Sr5CaO6 (space group C2/m) | r2SCAN+D3(BJ) | harmonic mean of the directional hole effective masses 0.895 m0
(110) ScNbCo2Sb2 surface (space group Pmn2_1), t_film = 11.3 Å | GGA-PBEsol | surface energy per unit area 2.14 J/m²
Mg13Ag2 (space group P-1) | HSE06 | near-Fermi-level density of states (DOS, window half-width ≈ 0.4 eV) 0.302 states/eV per atom
Nb4IrRhAl6 (space group P-3m1) | GGA-PBEsol | theoretical Eg 0.00 eV